PtTe5 (space group C2/m) by r²SCAN+rVV10 -> unscreened Drude plasma energy 4.78 eV, lowest bare plasma energy over all polarisations 2.73 eV, first (lowest) plasmon energy 17.88 eV, plasmonic figure of merit −ε′/ε″ at 633 nm 1.2, solar absorptance α_s (opaque) 22 %, fraction of daylight transmitted by a 10-nm-thick film 27 %
Mg6PdPt5 (space group Cmmm) by r²SCAN -> unscreened Drude plasma energy 6.75 eV, lowest bare plasma energy over all polarisations 6.22 eV, first (lowest) plasmon energy 15.67 eV, plasmonic figure of merit −ε′/ε″ at 633 nm 0.69, solar absorptance α_s (opaque) 30 %, fraction of daylight transmitted by a 10-nm-thick film 28 %
VRuRhGe (space group I-4m2) by r²SCAN -> unscreened Drude plasma energy 3.50 eV, lowest bare plasma energy over all polarisations 2.23 eV, first (lowest) plasmon energy 22.45 eV, solar absorptance α_s (opaque) 42 %, fraction of daylight transmitted by a 10-nm-thick film 11 %, spectral extent of optical hyperbolicity 0.00 eV
NbW3Mo8 (space group Cmmm) by r²SCAN -> unscreened Drude plasma energy 7.50 eV, lowest bare plasma energy over all polarisations 7.27 eV, first (lowest) plasmon energy 10.98 eV, plasmonic figure of merit −ε′/ε″ at 633 nm 0.01, solar absorptance α_s (opaque) 35 %, fraction of daylight transmitted by a 10-nm-thick film 15 %
Ba4CaMg5 (space group P4/mmm) by r²SCAN -> unscreened Drude plasma energy 3.58 eV, lowest bare plasma energy over all polarisations 3.28 eV, first (lowest) plasmon energy 8.45 eV, plasmonic figure of merit −ε′/ε″ at 633 nm 0.20, solar absorptance α_s (opaque) 39 %, fraction of daylight transmitted by a 10-nm-thick film 36 %
Ga2Mg6Ru (space group P-62m) by r²SCAN -> unscreened Drude plasma energy 4.68 eV, lowest bare plasma energy over all polarisations 3.91 eV, first (lowest) plasmon energy 12.87 eV, plasmonic figure of merit −ε′/ε″ at 633 nm 0.45, solar absorptance α_s (opaque) 30 %, fraction of daylight transmitted by a 10-nm-thick film 18 %
BaGa4La (space group Immm) by r²SCAN -> unscreened Drude plasma energy 2.53 eV, lowest bare plasma energy over all polarisations 1.67 eV, first (lowest) plasmon energy 11.40 eV, solar absorptance α_s (opaque) 52 %, fraction of daylight transmitted by a 10-nm-thick film 32 %, spectral extent of optical hyperbolicity 0.00 eV
Rh2Sn3Y3 (space group P-62m) by r²SCAN -> unscreened Drude plasma energy 4.10 eV, lowest bare plasma energy over all polarisations 3.35 eV, first (lowest) plasmon energy 14.39 eV, plasmonic figure of merit −ε′/ε″ at 633 nm 0.15, solar absorptance α_s (opaque) 40 %, fraction of daylight transmitted by a 10-nm-thick film 30 %
Ag2BiSn (space group Pbcm) by r²SCAN+rVV10 -> unscreened Drude plasma energy 5.78 eV, lowest bare plasma energy over all polarisations 5.47 eV, first (lowest) plasmon energy 11.40 eV, plasmonic figure of merit −ε′/ε″ at 633 nm 1.3, solar absorptance α_s (opaque) 20 %, fraction of daylight transmitted by a 10-nm-thick film 23 %
CaCo2P2 (space group P-3m1) by r²SCAN -> unscreened Drude plasma energy 4.48 eV, lowest bare plasma energy over all polarisations 2.66 eV, first (lowest) plasmon energy 18.33 eV, plasmonic figure of merit −ε′/ε″ at 633 nm 0.29, solar absorptance α_s (opaque) 46 %, fraction of daylight transmitted by a 10-nm-thick film 30 %
B2Ir5Sc2Ta (space group P4/mbm) by r²SCAN -> unscreened Drude plasma energy 4.60 eV, lowest bare plasma energy over all polarisations 1.13 eV, first (lowest) plasmon energy 21.52 eV, solar absorptance α_s (opaque) 44 %, fraction of daylight transmitted by a 10-nm-thick film 18 %, spectral extent of optical hyperbolicity 1.25 eV
AcAlSiZn2 (space group Imm2) by r²SCAN -> unscreened Drude plasma energy 3.45 eV, lowest bare plasma energy over all polarisations 2.41 eV, first (lowest) plasmon energy 13.56 eV, solar absorptance α_s (opaque) 40 %, fraction of daylight transmitted by a 10-nm-thick film 18 %, spectral extent of optical hyperbolicity 0.00 eV